Task: estimate the RPBE//r2SCAN+rVV10 result for the reaction SiH2Cl2(g) → SiHCl2* + H* (dissociative adsorption) at the two atoms of one dimer (bare Si and bare Si) on clean Si(001)-2×1 (2.36 nm² cell) (remark: not checked against measurements).
Answer: E_ads of the unreacted molecule (negative = bound) 0.11 eV and ΔE_rxn from the separated reactants to the product -1.65 eV

Task: estimate the ωB97M-V//r2SCAN+rVV10 with a CCSD(T) cluster correction result for the etch step (*O)2SiF2 + HF(g) → (*O)SiF3 + *OH (HF breaking the Si-O back bond, with a neighbouring group of the surface as the proton's relay) on OH-terminated a-SiO₂, 4.1 OH/nm² (initial bond lengths at one Si site: Si–F 1.58 and 1.58 Å, Si–O 1.59 and 1.61 Å, cell area 1.45 nm²) (remark: not checked against measurements; one patch of a glass that a learned potential made; one site of one small amorphous model; the surface is metastable, as it has a lower form).
Answer: adsorption energy E_ads prior to reaction, with negative values for exothermic adsorption -0.55 eV